Stillinger-Weber (force field) gives 2H-zinc monosulfide (+3.6% [11-20]/[1-100] shear strain) a lowest optical phonon frequency at Γ (imaginary shown as negative) of 84.69 1/cm.
PBE predicts that cadmium metatitanate (R32) has a computed bandgap of 1.9 eV. Experiment gives CdTiO3 (phase not stated) a band gap of 2.8 eV.
PBEsol predicts that wurtzite magnesium monoxide (P63mc) has a calculated density of 2.828 g cm⁻³, a mean distance to the closest neighbouring atom of 1.974 Å, an a of 3.301 Å, a c of 5.015 Å and a mean distance d_avg of the 4 nearest atoms from the Mg site of 1.979 Å. Experiment gives MgO (magnesia, Fm-3m) a density of 3.58 g/cm³.
LDA gives zinc-blende stannous telluride a relative energy (rocksalt phase = 0) of 389.6 meV per atom.
GW (G₀W₀@PBE) predicts that In2GaP3 (P3m1) has a computed Eg (direct) of 1.228 eV.
PET-OMAD-S (machine-learned potential) gives ordered SrHf0.5Ti0.5O3 (P4/mmm) (P = 9 GPa) an average volume per atom of 12 Å^3/atom.
GFN1-xTB (tight binding) predicts that ordered AlSb0.2As0.8 (R3m) has a lowest optical phonon frequency at Γ (imaginary shown as negative) of -25.86 1/cm.
PBE predicts that Pt2PdNiSi4 (Pm) ((100) plane strained biaxially by +2.4%, remaining dimensions unchanged) has a mean distance to the closest neighbouring atom of 2.422 Å, a minimum first-shell distance around Si of 2.385 Å and a distance from silicon to the furthest atom in its first coordination sphere of 2.940 Å.